Calculations on AlAgCu2 in P2/m with SevenNet-l3i5 (machine-learned potential) yield a formation energy from the elements of -0.05 eV per atom.

With DFT-LDA, we obtain for C2In4Sn in R3m (remark: doubtful: it includes the strain energy of another functional's geometry) a formation energy from the elements of 0.77 eV per atom.

With GGA-PBEsol, we obtain for MgGeN2 in P3m1 (remark: doubtful) a formation energy from the elements of -0.50 eV per atom.

Calculations on CuGaOS in P3m1 with GGA-PBE yield a formation energy from the elements of -0.69 eV per atom.

Calculations on S4Te4TiW3 in Pm with vdW-DF-C09 (remark: doubtful: it includes the strain energy of another functional's geometry) yield a formation energy from the elements of -0.57 eV per atom.

Calculations on BiInLa2O6 in P-6m2 with TPSS (remark: doubtful: it includes the strain energy of another functional's geometry) yield a formation energy from the elements of -2.44 eV per atom.

With GGA-PBE, we obtain for Ba2TiPbO6 in Amm2 a formation energy from the elements of -2.40 eV per atom.

With PBE+U, we obtain for Sr4V2TlO9 in Fmm2 a formation energy from the elements of -2.72 eV per atom.

Calculations on CuN2RbV in P-4m2 with vdW-DF-cx yield a formation energy from the elements of -0.53 eV per atom.

With GGA-PBE, we obtain for CoCuGe2 in Pmn2_1 a formation energy from the elements of -0.05 eV per atom.

With GGA-PBE, we obtain for Co5NiTi4 in P4/mmm (remark: doubtful: it includes the strain energy of another functional's geometry) a formation energy from the elements of -0.29 eV per atom.

With DFT-LDA, we obtain for V3As2Se3 in P-62m (remark: doubtful: it includes the strain energy of another functional's geometry) a formation energy from the elements of -0.28 eV per atom.